First-principles data

PBEsol predicts that 6H-SiC (space group P63mc) has a calculated energy band gap of 1.9 eV. As measured, SiC (P63mc) has a band gap of 2.86 eV (6H, 298 K, indirect).
HSE03 predicts that orthorhombic Sc2InN3 (space group Immm) has a calculated energy band gap of 2.0 eV.
HSE06@PBE predicts that trigonal GaAl5N6 (space group P3m1) has a calculated energy band gap of 4.2 eV.
PBE0@PBE predicts that monoclinic LiGaSiO4 (space group C2/m) (at 8 GPa) has a calculated energy band gap of 6.7 eV.
HSE06@PBE gives InGa3AlN5 (space group P1) (P1 order with 80% unlike pairs) a calculated energy band gap of 2.5 eV.
PBE+rVV10L predicts that orthorhombic Sn2SeTe (space group Amm2) (remark: doubtful: the gap is so narrow that the bands may be crossed or inverted) has a calculated energy band gap of 0.1 eV.
LDA predicts that hexagonal Zr3Si3P8 (space group P-6) has a calculated energy band gap of 0.0 eV.
PBE predicts that cubic AgSn2 (space group Fm-3m) (on the lattice of IrSn2) has a calculated energy band gap of 0.0 eV.
PBE gives an atomically thin sheet of platinum ditelluride (+0.75% uniaxial strain along a shortest lattice vector) a calculated energy band gap of 0.7 eV.
GLLB-SC gives Li3PS4 (space group I-42m) (+0.75% biaxial strain in the (110) plane) a calculated energy band gap of 4.9 eV.
PBE0@PBE gives monoclinic Mg2C2O3Se3 (space group C2) a calculated energy band gap of 4.1 eV.
PBE0@PBE gives an atomically thin sheet of hafnium nitride bromide a calculated energy band gap of 4.0 eV.
LDA (VWN) gives m-hafnium oxide (-0.5% biaxial strain in the (100) plane) a calculated energy band gap of 3.8 eV. When unstrained HfO2 (monoclinic, P21/c) is measured, the band gap is 6.0 eV (approximate).
LDA gives Pb3Hf3N8 (space group Imm2) (on the lattice of Zr3Hf3N8) a calculated energy band gap of 0.4 eV.
PW91 predicts that rhombohedral BePbAs2 (space group R3m) (-3.6% uniaxial strain along [11-20], other dimensions held) has a calculated energy band gap of 0.0 eV.
GW (G0W0@PBE) gives tetragonal hafnium titanate (space group I-4m2) (+2% biaxial strain in the (001) plane) a calculated energy band gap of 3.8 eV. In the lab, HfTiO4 (orthorhombic, Pbcn) shows an optical gap of 3.42 eV (film, annealed, indirect allowed transition, XPS Hf:Ti 0.38:0.62, optical absorption).